DFT results

Q: What does DFT-HSE06 give for CaNpZr2O8 in No. 65?
A: The calculated least direct gap is 3.66 eV.